Simulation summary

When ZrGeO4 (zirconium germanate) (I41/amd, No. 141) is calculated with r²SCAN, the bulk modulus B is 212 GPa. Experiment gives ZrGeO4 (I41/a) a bulk modulus of 238 GPa.
When CaSb (P-62m) is calculated with r²SCAN, the atomic volume is 32.6 Å³ per atom.